Crystal	Space group	Case	Functional	Result
HfOS	P63mc	-	r2SCAN+rVV10	E_form -2.7 eV/atom
Sb2Se2S	Pnma	-	HSE06+D3	volume per atom 25 A^3/atom
Nb2 Ti2 W2 Zn1	I4/mmm	-	r2SCAN	magnetic moment 0.0 μB per atom
Cs1 Hf1 O3 Rb1	C2/c	-	r2SCAN	magnetic moment 0.0 μB per atom
Cs1 K2 P1	Fm-3m	-	r2SCAN+rVV10	magnetic moment 0.0 μB per atom
Co6 Ga1 P2	P-62m	-	r2SCAN	magnetic moment 0.7 μB per atom
Mg1 O3 Zn2	Imm2	(010) facet	r2SCAN	surface energy γ 1.2 J/m²
HfTaIr2SnBi	P-4m2	-	r2SCAN	volumetric mass density 14.21 g cm⁻³; energy above the lowest-energy combination of other phases 18 meV atom⁻¹; cohesive energy Ec 6.33 eV/atom
Ca3 Gd4 Na1 Nb1 O28 Ta4 Ti3	P1	(01-1) facet	r2SCAN	surface energy γ 1.4 J/m²
Nb1 V2	Fd-3m	(211) facet	r2SCAN+rVV10	E_vac − EF 4.1 eV
Al1 F9 In2	P321	-	r2SCAN	calculated E_gap 5.5 eV
Al2SiAs2Se2	P-42m	-	r2SCAN	optical dielectric constant calculated with r2SCAN 8.36
Cr1 Ga1 Se2	R-3m	-	r2SCAN	volume per atom 21 A^3/atom
O8 Pt1 S2	C2/m	-	r2SCAN+rVV10	r2SCAN phonon thermal conductivity in the a direction at 300 K from Boltzmann transport theory 1.80 W/(m·K); b-axis lattice thermal conductivity at 300 K from the Boltzmann transport equation with r2SCAN 0.64 W/(m·K); κph ∥ c (300 K, BTE, r2SCAN) 13.27 W/(m·K); Λ at κ_cum/κL = 0.5 (r2SCAN phonon BTE, 300 K) 18.5 nm; average LTC at 300 K excluding isotope scattering, from r2SCAN Boltzmann transport calculations 5.09 W/(m·K); 4ph scattering rate Γ_4ph normalised by the total rate for heat-carrying modes at 300 K (BTE with r2SCAN force constants) 18.1 %
TiV2Cu	P4/nmm	(110) surface	r2SCAN	surface energy γ 2.1 J/m²
Ge1 I2 Y2	R-3m	temperature: 900, bands: hse06, carriers: electrons, doping: 19	r2SCAN's bands fitted to HSE06's (with spin-orbit coupling)	band gap used in the calculation (HSE06 with spin-orbit coupling) 0.47 eV
CaWON2	Pna21	-	r2SCAN	magnetic moment 0.0 μB per atom
Al1 Cu1 O2	R-3m	temperature: 300, mass of: Cu, mass: 16.0	Boltzmann equation in PET-MAD, on a structure that the potential relaxed and DFT didn't, with Cu's mass set to 16	direction-averaged lattice thermal conductivity κ_lat at 300 K from the phonon BTE with a machine learning potential and one element's atomic mass altered 61.55 W/(m·K); maximum directional κ_lat at T = 300 K from the phonon BTE with an ML potential and an artificial mass for one element 75.61 W/(m·K); lattice thermal conductivity along the least conductive direction at 300 K (BTE, machine-learned potential, atomic mass of one element changed) 54.52 W/(m·K); ratio of maximum to minimum directional lattice thermal conductivity at 300 K from the Boltzmann transport equation with a machine learning potential and a modified atomic mass for one element 1.39; average κL at 300 K without isotope scattering (MLIP, BTE, one element's mass altered) 62.20 W/(m·K); mean relative phonon linewidth at 300 K (BTE, machine-learning potential, one element's mass changed) 0.77 %
Re1 Ta2 W1	Cmmm	(001) facet	r2SCAN	surface energy γ 3.3 J/m²
Al1 B2 O6 Sc1	R-3	-	GW (G0W0 from r2SCAN)	calculated E_gap 8.0 eV
Ba1 Mn2 O1 Te2	Imm2	-	r2SCAN+rVV10	zone-center phonon frequency shift due to spin-phonon coupling 26 1/cm; lowest Γ-point optical phonon frequency across both magnetic orders 61 1/cm
Al1 B2 Re1 Tc1	Cmcm	spin-orbit: if heavy	the bands' velocities (r2SCAN, with PBEsol's spin-orbit correction)	unscreened plasma frequency (r2SCAN, spin-orbit corrected where applicable) 3.99 eV
ordered SiSe1.2S0.8	I-4	-	r2SCAN	volumetric mass density 2.27 g cm⁻³; energy above the lowest-energy combination of other phases 27 meV atom⁻¹; cohesive energy Ec 3.95 eV/atom
Bi1 Fe1 Pa1	F-43m	-	r2SCAN	E_form 0.0 eV/atom